Simulation summary

indium zinc oxide (amorphous, 2 In per 1 Zn), Zn atom (bonded to 4 O and 1 H; to 5 O without the defect; 2.15 Å from the defect) at an O vacancy holding one H (charge -1; as H on metal; the missing O was bonded to 2 In and 2 Zn; nearest metals Zn at 1.8 Å, In at 1.8 Å, Zn at 2.3 Å, In at 2.3 Å and Zn at 3.3 Å) by r2SCAN (remark: such values missed their lab check; a learned potential made the glass; the structure isn't a minimum in HSE06; it may ionize in a larger cell; metals trap two of the electrons, and in HSE06 such forms are almost never as stable as charge +1) → C_Q(⁶⁷Zn) 24.4 MHz, quadrupolar asymmetry 0.36
Mg-doped monoclinic HfO2 (P21/c) with Mg on 6.25% of cation sites and charge-compensating vacancies on 3.12% of O sites, clamped to the polar phase's (111) plane at 0% biaxial strain, in its own lowest orientation, one quasi-random Hf30Mg2O62 cell by r2SCAN+rVV10 (remark: not checked against measurements; the monoclinic phase is strongly distorted) → relative energy with respect to the ferroelectric Pca2_1 film 35.4 meV per formula unit
indium zinc oxide (amorphous, 1 In per 2 Zn), O atom (bonded to 1 In and 4 Zn at 1.94 to 2.26 Å), defect-free, quenched sample 5 by r2SCAN with semicore states (remark: such values missed their lab check; a learned potential made the glass) → ¹⁷O quadrupolar coupling constant C_Q -1.36 MHz
gallium zinc oxide (amorphous, 5 Ga per 1 Zn), O atom (bonded to 2 Ga and 1 Zn; 3.14 Å from the defect) at interstitial H (charge +1; as a hydroxyl; nearest metals Ga at 2.4 Å, Ga at 2.4 Å, Ga at 2.8 Å, Zn at 2.9 Å and Ga at 3.0 Å) by LAK on r2SCAN geometries (remark: such values missed their lab check; a learned potential made the glass) → ¹⁷O quadrupolar coupling constant C_Q 5.06 MHz
CH3C(CH2)NH2 on Al-terminated NiAl(100) by r2SCAN+rVV10//rev-vdW-DF2 (remark: the same calculation in rev-vdW-DF2 missed its lab check on binding energies) → harmonic Gibbs free energy of adsorption at 10 Pa and 200 °C -1.35 eV, harmonic Gibbs free energy of adsorption at 10 Pa and 300 °C -1.06 eV, harmonic Gibbs free energy of adsorption at 10 Pa and 400 °C -0.76 eV
gas-phase ion-pair formation e⁻ + GaH(NMe2) → GaH⁻ + NMe2⁺ (rearranged) + e⁻ by r2SCAN-D4//ωB97X-D3(BJ) (remark: not checked against measurements) → 0 K thermochemical threshold energy 7.38 eV
Ta(110) with its terrace covered by 4.9 Cl per nm², etch step *TaO + *Cl → TaOCl(g) (the Ta is an adatom, and takes Cl from the terrace), 1.23 nm² cell by r2SCAN+rVV10 (remark: other bonds change too; the open-shell product is less sure) → ΔZPE of reaction with the products at infinite separation -0.03 eV
amorphous In-Ga-Zn oxide (In:Ga:Zn = 3:2:1), O atom (bonded to 3 Ga at 1.87 to 1.90 Å), defect-free, quenched sample 7 by r2SCAN with semicore states (remark: such values missed their lab check; a learned potential made the glass) → ¹⁷O quadrupolar coupling constant C_Q 4.63 MHz